Simulation summary

The (Si(Hf) + Si(Hf)) complex in baddeleyite-type HfO₂ (charge +1, spin 1/2, about C1 symmetry, nucleus: Hf with 7 O at 2.01 to 2.27 Å, 2.27 Å from the atom with the most spin) was studied in DFT-HSE06 (remark: the isotropic part lacks core polarization), where its smallest-magnitude principal value of the ¹⁷⁷Hf hyperfine tensor equals -20.3 MHz, its ¹⁷⁷Hf principal hyperfine coupling constant (middle by magnitude) equals -20.7 MHz and its largest-magnitude principal value of the ¹⁷⁷Hf hyperfine tensor equals -23.5 MHz.